Computed values

Compound  Case  Theory  Remark  ΔEB(Ga 1s, initial state) with respect to the pristine-film Ga average [eV]  Initial-state Ga 1s core-level binding energy shift relative to the same atom in the defect-free structure [eV]
low-density non-crystalline InGaZnO4 (mass density 5.24 g/cm³)  Ga atom (bonded to 4 O; 3.73 Å from the defect) at interstitial H (charge +1; as a hydroxyl; nearest metals Zn at 2.5 Å, In at 2.7 Å, Ga at 3.2 Å, Ga at 3.4 Å and Zn at 3.5 Å)  DFT (r2SCAN)  not checked against measurements; a learned potential made the glass; without the cell's charged background, about 0.2 eV higher per unit of positive charge; with the core hole its sign may differ  -0.10  0.26